At the DFT-r2SCAN level, orthorhombic Ca2Cu2O5 (Pna21, No. 33) shows a ρ of 4.12 g/cm3 and a cohesive energy of the solid of 4.78 eV per atom. At the DFT-r2SCAN level, monoclinic Hf4Li2N9V3 (C2/m, No. 12) shows a ρ of 9.04 g/cm3 and a cohesive energy of the solid of 6.34 eV per atom. According to DFT-r2SCAN, tetragonal AgSiTa3 (P4/mbm, No. 127) has a ρ of 13.42 g/cm3, an energy above the convex hull of competing phases of 362 meV per atom, a cohesive energy of the solid of 6.31 eV per atom and a total DOS at the Fermi energy of 0.54 per eV per atom. According to DFT-r2SCAN, cubic Mn2OTi4 (Fd-3m, No. 227) (treated as non-magnetic) has a ρ of 5.95 g/cm3, a cohesive energy of the solid of 4.87 eV per atom and a total DOS at the Fermi energy of 0.519 per eV per atom. At the DFT-r2SCAN level, YCu2 (P6/mmm) shows a ρ of 6.57 g/cm3, a cohesive energy of the solid of 4.21 eV per atom and a total DOS at the Fermi energy of 0.509 per eV per atom. According to DFT-r2SCAN, cubic Bi4Ni4Zr3 (P-43m, No. 215) has a ρ of 9.43 g/cm3, an energy above the convex hull of competing phases of 36 meV per atom and a cohesive energy of the solid of 4.47 eV per atom. According to DFT-r2SCAN, CoPd3Ge2 (P-62m) has a ρ of 10.04 g/cm3, an energy above the convex hull of competing phases of 55 meV per atom, a cohesive energy of the solid of 4.48 eV per atom and a total DOS at the Fermi energy of 0.27 per eV per atom. According to DFT-r2SCAN, HfSnO3 (R-3) has a ρ of 6.36 g/cm3 and a cohesive energy of the solid of 6.35 eV per atom. At the DFT-r2SCAN level, SrCuSb2O5 (P-1) shows a ρ of 5.11 g/cm3, an energy above the convex hull of competing phases of 285 meV per atom and a cohesive energy of the solid of 4.32 eV per atom. At the r²SCAN+D4 level, rhombohedral Po2Sb2Se (R-3m, No. 166) shows a ρ of 7.58 g/cm3, an energy above the convex hull of competing phases of -12 meV per atom and a total DOS at the Fermi energy of 0.00 per eV per atom. At the DFT-r2SCAN level, monoclinic FNTi (P21/c, No. 14) (treated as non-magnetic) shows a ρ of 3.93 g/cm3 and a cohesive energy of the solid of 5.92 eV per atom. According to DFT-r2SCAN, monoclinic O6RaSnW (Pc, No. 7) (treated as non-magnetic) has a ρ of 7.07 g/cm3 and a cohesive energy of the solid of 5.70 eV per atom. At the DFT-r2SCAN level, Eu3Cu2Se4 (C2/m) shows a ρ of 7.02 g/cm3, an energy above the convex hull of competing phases of 118 meV per atom, a cohesive energy of the solid of 4.23 eV per atom and a total DOS at the Fermi energy of 0.07 per eV per atom. At the DFT-r2SCAN level, cubic N3ThV (Pm-3m, No. 221) shows a ρ of 9.48 g/cm3, an energy above the convex hull of competing phases of 107 meV per atom, a cohesive energy of the solid of 6.38 eV per atom and a total DOS at the Fermi energy of 0.16 per eV per atom. According to DFT-r2SCAN, hexagonal BeMg2O3 (P61, No. 169) has a ρ of 3.01 g/cm3, an energy above the convex hull of competing phases of 127 meV per atom and a cohesive energy of the solid of 5.47 eV per atom. According to DFT-r2SCAN, trigonal CoInSn2 (P-3m1, No. 164) has a ρ of 8.00 g/cm3, an energy above the convex hull of competing phases of 53 meV per atom, a cohesive energy of the solid of 3.36 eV per atom and a total DOS at the Fermi energy of 0.56 per eV per atom. According to r²SCAN+rVV10, triclinic Au2O3Sn2 (P1, No. 1) has a ρ of 11.05 g/cm3, an energy above the convex hull of competing phases of 45 meV per atom, a cohesive energy of the solid of 4.53 eV per atom and a total DOS at the Fermi energy of 0.11 per eV per atom. According to DFT-r2SCAN, orthorhombic FeMnSi (Pnma, No. 62) (treated as non-magnetic) has a ρ of 7.04 g/cm3, a cohesive energy of the solid of 4.06 eV per atom and a total DOS at the Fermi energy of 1.51 per eV per atom. At the DFT-r2SCAN level, tetragonal Ag2LiO4V (I-4, No. 82) shows a ρ of 5.34 g/cm3, an energy above the convex hull of competing phases of 10 meV per atom and a cohesive energy of the solid of 4.60 eV per atom. According to DFT-r2SCAN, rhombohedral Ga2N (R-3m, No. 166) has a ρ of 5.99 g/cm3, an energy above the convex hull of competing phases of 242 meV per atom, a cohesive energy of the solid of 3.68 eV per atom and a total DOS at the Fermi energy of 0.09 per eV per atom. At the DFT-r2SCAN level, orthorhombic B4TiW2 (Immm, No. 71) shows a ρ of 11.41 g/cm3, a cohesive energy of the solid of 7.17 eV per atom and a total DOS at the Fermi energy of 0.302 per eV per atom. At the DFT-r2SCAN level, Hf2TaC (P-3m1) shows a ρ of 13.60 g/cm3, an energy above the convex hull of competing phases of 200 meV per atom, a cohesive energy of the solid of 7.46 eV per atom and a total DOS at the Fermi energy of 0.88 per eV per atom. According to r²SCAN+rVV10, monoclinic NSe4SrV3 (C2/m, No. 12) has a ρ of 5.24 g/cm3, an energy above the convex hull of competing phases of 99 meV per atom and a cohesive energy of the solid of 4.91 eV per atom. At the DFT-r2SCAN level, orthorhombic HfO5Zn3 (Pca21, No. 29) shows a ρ of 7.02 g/cm3, an energy above the convex hull of competing phases of 41 meV per atom and a cohesive energy of the solid of 5.09 eV per atom. According to DFT-r2SCAN, monoclinic Ag3Ni2O6 (C2/m, No. 12) has a ρ of 6.98 g/cm3, an energy above the convex hull of competing phases of 126 meV per atom, a cohesive energy of the solid of 3.67 eV per atom and a total DOS at the Fermi energy of 0.65 per eV per atom. According to r²SCAN+rVV10, Sc2Se3 (R-3c) has a ρ of 4.52 g/cm3 and a cohesive energy of the solid of 5.24 eV per atom. Experimentally, Sc2Se3 (Fddd) has a cohesive energy of 4.91 eV per atom (heats of formation). Experimentally, Sc2Se3 (Sc2S3 type, orthorhombic, Fddd) has a density of 4.55 g/cm³ (298 K). According to DFT-r2SCAN, orthorhombic N4Si2Zr (Cmce, No. 64) has a ρ of 4.45 g/cm3, an energy above the convex hull of competing phases of 241 meV per atom and a cohesive energy of the solid of 6.10 eV per atom. At the DFT-r2SCAN level, trigonal MnN4NiTi2 (P3m1, No. 156) shows a ρ of 5.31 g/cm3, an energy above the convex hull of competing phases of 129 meV per atom, a cohesive energy of the solid of 5.57 eV per atom and a total DOS at the Fermi energy of 0.11 per eV per atom. According to r²SCAN+rVV10, tetragonal CoCuIn2Se5 (I-42d, No. 122) has a ρ of 5.59 g/cm3, an energy above the convex hull of competing phases of 83 meV per atom, a cohesive energy of the solid of 3.55 eV per atom and a total DOS at the Fermi energy of 0.58 per eV per atom. At the r²SCAN+rVV10 level, hexagonal AlAs2Ti (P63/mmc, No. 194) shows a ρ of 5.21 g/cm3, an energy above the convex hull of competing phases of 363 meV per atom, a cohesive energy of the solid of 4.18 eV per atom and a total DOS at the Fermi energy of 0.67 per eV per atom. According to r²SCAN+rVV10, hexagonal CuSe (P63mc, No. 186) (treated as non-magnetic) has a ρ of 5.98 g/cm3, a cohesive energy of the solid of 3.57 eV per atom and a total DOS at the Fermi energy of 0.707 per eV per atom. Measurements on CuSe (P63/mmc) find a cohesive energy of 603 kJ/mol (heats of formation). Measurements on CuSe (klockmannite, P63/mmc) find a density of 6.122 g/cm³ (298 K, X-ray density). According to DFT-r2SCAN, tetragonal Al4CuFe3 (I4/mmm, No. 139) has a ρ of 5.63 g/cm3, a cohesive energy of the solid of 4.27 eV per atom and a total DOS at the Fermi energy of 0.486 per eV per atom.